Computed values

formula  symmetry  case  functional  remark  result
an O vacancy with added 2 F near the interface of amorphous HfO2 on amorphous Al2O3  -  0.1 Å into the amorphous Al2O3 from interface 1  DFT-HSE06  one site in one model; the defect moves or rebonds away from this site; a lower structure may be missing; includes a wider rearrangement of the stack; its depth differs with its charge; not checked against measurements  defect passivation energy, F2 molecule reference, mid-gap Fermi level of amorphous HfO2 (negative = energy released) -7.22 eV; ΔE for passivation by 2 HF with H2 released, negative if exothermic, E_F at mid-gap of a-HfO2 -1.41 eV
the reaction AlCl2* + CuI* → AlCl2I* + Cu* on Al/Cu-terminated θ-CuAl2(101)  -  -  optB88-vdW//rev-vdW-DF2  this method puts whole depositions too far uphill  reaction energy with each species adsorbed separately -0.01 eV
a-GaZnO (Ga:Zn = 1:5)  -  Zn atom (bonded to 4 O; 3.95 Å from the defect) at an O vacancy (charge 0; the missing O was bonded to 1 Ga and 3 Zn; nearest metals Zn at 1.4 Å, Zn at 1.8 Å, Zn at 1.9 Å, Ga at 3.0 Å and Zn at 3.4 Å)  HSE06 on r2SCAN geometries  such values missed their lab check; a learned potential made the glass; includes a lasting rearrangement of the glass  ⁶⁷Zn quadrupolar coupling constant C_Q 31.4 MHz
zircon-type ZrSiO4  -  F_O-P_Si pair, charge -1, spin 1/2, about C1 symmetry, nucleus: F with 2 Zr at 2.10 to 2.18 Å, 3 O at 2.32 to 2.40 Å and 1 P at 2.40 Å, part of the defect, 2.18 Å from the atom with the most spin  r2SCAN on HSE06 geometries  this charge is never the stable one  N↑ − N↓ in the atom's Voronoi cell 0.055 electrons
bulk GaP (F-43m) in which 1.56% of the phosphorus sites are occupied by sulfur (impurity density 3.9×10²⁰ cm⁻³)  -  neutral dopants in a periodic supercell, undoped r2SCAN lattice parameters, without SOC  TASK on r2SCAN geometries  the same calculation in HSE06 missed its lab check; the sampled k-points may miss some valleys  height of the Fermi level above the valence band top 2.496 eV; optical effective mass of electrons m*_opt 0.361 m_0; ħω_p 1.21 eV
hydroxyl-covered hexagonal La2O3(0001) bearing 10.0 OH groups per square nanometer  -  O atom (bonded to H and C, and to La of the surface; donating an H bond to O) of intact adsorbed acetylacetone (enol), adsorption density 0.83 nm⁻²  r2SCAN ΔSCF on r2SCAN+rVV10 geometries  its lab check passed, but had no case like this; one of several forms of this termination; the surface is metastable, as it has a lower form; the substrate's O line converged slowly; at best metastable, as a reacted form is lower; a bond of the surface opens; a little less sure, as it converged slowly  O 1s chemical shift referenced to the substrate's own O 1s line 3.55 eV; final-state component of the O 1s CLS (referenced to the substrate line) 1.56 eV
second intermediate in the aqueous cleavage of the Si-N bond of SiF2-NH in the ring SiF2NH(SiH2NH)3 (a cluster model of silicon nitride) by H3PO4  -  3 further explicit waters, etchant at 1 mol/L, associative path; at this point: adduct  ωB97M-V/SMD//B3LYP-D4  -  Si-N Wiberg bond order (bond to the leaving group) 0.54; intrinsic atomic orbital (IAO) charge on the Si center 1.90 e; IAO atomic charge on the departing N atom -0.96 e; new-bond Si–O Wiberg index 0.51
reaction Ir(MeCp)(chd)* → Ir(cyclo[C(CH2)CHCHCHCH])(chd)* + H* on Ir(211) precovered with 7.7 O per nm²  -  1.82 nm² cell, chd: 1,3-cyclohexadiene  rev-vdW-DF2  this method missed its lab check on clean surfaces' barriers  transition-state energy relative to the gas-phase reactant -1.15 eV
baddeleyite (zirconia)  -  C_O center, on O bonded to 3 Zr at 2.09 Å on average, magnetization 1 μB per cell at charge +3 and 2 μB per cell at charge +2  HISS  it has rearranged away from the named sites; one charge is never the lowest (negative U); the spin is unsure; from an extrapolated curve; such values missed their lab check  E(q = +2, R_eq of q = +3) − E(q = +2, R_eq of q = +2) 4.04 eV
gaseous ZrCl3I  -  name: trichloroiodozirconium  G0W0@ωB97X-D3(BJ)//ωB97X-D3(BJ)  not checked against measurements  binding energy of occupied level 1 counted down from the HOMO, degenerate levels counted once 10.5 eV; binding energy of occupied level 2 counted down from the HOMO, degenerate levels counted once 11.6 eV; binding energy of occupied level 3 counted down from the HOMO, degenerate levels counted once 12.1 eV; binding energy of occupied level 4 counted down from the HOMO, degenerate levels counted once 12.4 eV; binding energy of occupied level 5 counted down from the HOMO, degenerate levels counted once 12.9 eV; binding energy of occupied level 6 counted down from the HOMO, degenerate levels counted once 13.6 eV
monoclinic hafnium oxide  -  Mg_Hf-S_O pair, charge -2, on the O site with 3 Hf at 2.04 to 2.14 Å, atom: Mg with 5 O at 1.96 to 2.40 Å and 1 S at 2.32 Å, part of the defect  DFT-r2SCAN  -  ground-state partial charge on magnesium from Bader analysis 1.67 e
H-covered 4H-SiC(000-1) face (H:C = 1:1 in the top layer) after 12.2 H per nm² are replaced by F  -  removal of one surface atom as CF4(g), 0.98 nm² slab cell  rev-vdW-DF2//r2SCAN+rVV10  not checked against measurements; a rebuilt layer, which a real surface needn't reach; an upper bound; on the hexagonally stacked one of this polytype's two terraces  E_rem, lowest value among the sites found, any ligands sourced from the surface 12.94 eV
BN  F-43m  Mg on B's site next to a vacancy of N, charge -2, atom: Mg with 3 N at 1.90 Å and 3 B at 2.03 to 2.32 Å, part of the defect  HSE06 ΔSCF on r2SCAN geometries  such values missed their lab check, which had only other elements; the ground state's spin is unsure; the frozen core may make Mg's shifts 10 to 20% too large  Mg 2p core-level shift with respect to Mg_B in the -1 charge state 0.31 eV
Ta2C (tantalum hemicarbide)  P-3m1  osmium diffusing interstitially  DFT-r2SCAN  -  Q_B(Os, TS) from Bader charge analysis -1.20 e; local magnetic moment on Os in the transition state 0 Bohr magnetons; transition-state relaxation volume 23.9 Å^3; minimum Os-C distance at the transition state 2.08 Å; minimum Os-Ta distance at the transition state 2.22 Å
a-InGaO (In:Ga = 1:1)  -  O atom (bonded to 3 Ga; 3.48 Å from the defect) at an O vacancy with one H 2.5 Å away (charge -1; as H on metal; the missing O was bonded to 3 In; the metals nearest to the vacant site are In at 1.6 Å, In at 1.9 Å, In at 2.2 Å, Ga at 3.2 Å and In at 3.5 Å)  HSE06 on r2SCAN geometries  such values missed their lab check; a learned potential made the glass; metals trap two of the electrons, and in HSE06 such forms are almost never as stable as charge +1  ¹⁷O NMR quadrupolar coupling parameter C_Q 6.51 MHz
a-InGaZnO (In:Ga:Zn = 2:1:3)  -  Zn atom (bonded to 4 O; 3.91 Å from the defect) at an O vacancy (charge 0; the missing O was bonded to 3 In and 1 Zn; nearest metals In at 1.9 Å, Zn at 2.3 Å, In at 2.4 Å, In at 2.5 Å and Zn at 2.8 Å)  HSE06 on r2SCAN geometries  such values missed their lab check; a learned potential made the glass; it may ionize in a larger cell  ⁶⁷Zn quadrupolar coupling constant C_Q -17.0 MHz
HfZrO4  Pc  Y on Zr's site, net spin 2 μB at charge +1 and 1 μB at charge 0  DD-r2SCAN  the same atoms are lower as another defect; the host itself traps this carrier about as well  (+/0) thermodynamic transition level above the valence band edge 0.83 eV; (+/0) thermodynamic transition level below the conduction band edge 5.50 eV
MgO  Fm-3m  Al on Mg's site next to Ga on Mg's site, in its lowest form at each charge  DFT-r2SCAN  not checked against measurements  relaxation volume in charge state 0 9.7 Å^3; minimum dE_f/dε over defect orientations for biaxial tensile strain in the (001) plane, charge state 0 -144 meV/%; maximum dE_f/dε over defect orientations for biaxial tensile strain in the (001) plane, charge state 0 -139 meV/%; strain derivative of the defect formation energy for uniaxial stress along [110] (tensile strain positive), charge state 0, minimum over defect orientations -98 meV/%; strain sensitivity of the defect formation energy under [110] uniaxial tensile stress, signed maximum over orientations (q = 0) -38 meV/%
clean Pd(111)  -  O atom (bonded to Ru) of intact adsorbed RuO4, adsorption density 0.95 nm⁻²  PBEsol ΔSCF on r2SCAN+rVV10 geometries  its lab check passed, but had no case like this; a charge-transfer final state, so the main line may lie higher  O 1s core-level binding energy (CLBE, Fermi-level reference, aligned to one measured peak) 529.26 eV
gaseous SiBr(NMe2)  -  name: bromo(dimethylamido)silicon  binary-encounter-Bethe (BEB) theory on G0W0 levels//ωB97X-D3(BJ)  not checked against measurements  electron energy at the ionization cross section maximum 65 eV
polar o-HfO2 co-doped on the cation sublattice with Y (6.25%) and Nb (6.25%)  -  coherent with the (001) plane of the polar phase at -2% biaxial strain, in its own most stable orientation, one SQS supercell (Hf28Y2Nb2O64)  r2SCAN+rVV10  -  volume/cation 33.28 Å^3; mean of the two in-plane normal stresses (positive in tension) -0.7 GPa
wurtzite AlN  P63mc  Re on Al's site, net spin 1 μB at charge +1 and 0 μB at charge 0  DFT-r2SCAN  such barriers missed their lab check, and real ones can be far lower  classical barrier to electron trapping by the defect in charge state +1, from configuration-coordinate curves 1.08 eV; Marcus-theory energy barrier to electron capture, initial charge +1 0.79 eV; ΔE_b for h⁺ capture (Marcus), initial charge state 0 1.47 eV
amorphous In-Zn oxide (In:Zn = 1:1)  -  O atom (bonded to 4 Zn; 3.01 Å from the defect) at interstitial H (charge -1; as H on metal; nearest metals Zn at 1.7 Å, Zn at 1.8 Å, Zn at 2.8 Å, Zn at 3.1 Å and In at 3.5 Å)  DFT-r2SCAN  not checked against measurements; a learned potential made the glass; usually not the lowest form at this charge; without the cell's charged background, about 0.2 eV higher per unit of positive charge; with the core hole its sign may differ  O 1s XPS binding energy shift (initial-state approximation) referenced to the mean of all O sites in the defect-free film 0.27 eV; initial-state O 1s core-level binding energy shift relative to the same atom in the defect-free structure -0.14 eV
periodic bulk crystal of ZnF2  P42/mnm  etch reaction ZnF2(s) + 2 Htfac(g) → Zn(tfac)2(g) + 2 HF(g) (tfac = trifluoroacetylacetonate)  HSE06-D3(BJ)//r2SCAN+rVV10  only r2SCAN+rVV10 has a lab check's verdict  overall energy of reaction per atom etched 1.41 eV